Simulation summary

At the r2SCAN level, tetragonal Zr₅Cu₄Al [P4/mmm, #123] shows a logarithmic volume derivative of the magnetic moment of 1.13 and a bulk modulus of elasticity of 121 GPa. At the r²SCAN+U level, NaFe3(PO4)3 [C2/c] shows an E_f of -2.22 eV per atom.